DFT results

According to r²SCAN, the (1 0 4) facet of tetragonal Cu2ThSi2 (I4/mmm) has a vacuum work function of 3.7 eV.